DFT (r2SCAN) gives Si(Mn) in C38-type AlMnGe (12.5% Si doping) a mean density of states in a window of roughly ±0.4 eV centred on EF of 0.330 states/eV per atom, a spin polarization near the Fermi level of 7.67 %, a net μ_spin per cell of 16.94 Bohr magnetons and a largest local magnetic moment (spin contribution) of 2.629 Bohr magnetons.
r2SCAN+SOC predicts that intermetallic LaRhPd2Al4 (R-3m) has a mean density of states in a window of roughly ±0.4 eV centred on EF of 0.445 states/eV per atom.
OFR2 predicts that Au(Pd) in intermetallic SrPd4Al8 (C2/m) (site fraction 1/8) has a mean density of states in a window of roughly ±0.4 eV centred on EF of 0.270 states/eV per atom.
r2SCAN+rVV10 predicts that Ti3Mo2Co (P4/mmm) has a mean density of states in a window of roughly ±0.4 eV centred on EF of 1.018 states/eV per atom, a spin polarization near the Fermi level of 3.24 % and a largest local magnetic moment (spin contribution) of 1.224 Bohr magnetons.
r2SCAN+rVV10 predicts that Cu4Ag2O7F (P1) (closely spaced dopants) has a mean density of states in a window of roughly ±0.4 eV centred on EF of 0.430 states/eV per atom and a pair interaction energy E_int (negative values indicate attraction) of -0.120 eV.
DFT-PBEsol gives Zr3C2Si (P63/mmc) a mean density of states in a window of roughly ±0.4 eV centred on EF of 0.284 states/eV per atom.
hybrid DFT (HSE06) gives niobium germanide (NbGe2) (P3_212) a mean density of states in a window of roughly ±0.4 eV centred on EF of 0.293 states/eV per atom.
optB88-vdW gives Mo4WAl (C2/m) a mean density of states in a window of roughly ±0.4 eV centred on EF of 0.597 states/eV per atom.